Q: What does r2SCAN ΔSCF on r2SCAN+rVV10 geometries give for an F atom (in F3S; bonded to S; F-S 1.63 Å; one of 2 alike) of reacted SF4 (split into F3S (on Ru) and F (on Ru)) on adsorbate-free Ru(0001) (at a coverage of 0.99/nm²) (remark: its lab check passed, but had no case like this; other products may be lower)?
A: The BE(F 1s) relative to the Fermi edge with single-line experimental calibration is 684.73 eV.

Q: What does PBE0-D3(BJ)/SMD//B3LYP-D4 with no outer waters give for the aqueous conversion of [Cd(HO2)3(H2O)2]⁻ (distorted trigonal bipyramidal, singlet, ligand bound by 3 O, protonated at O ×3) to [Cd(HO2)3(H2O)]⁻ (tetrahedral, singlet, ligand bound by 3 O, protonated at O ×3) (balanced by liquid water; ligand, in any protonation state: peroxide) (remark: not checked against measurements)?
A: The standard Gibbs energy change at 25 °C is -1.3 kJ mol⁻¹.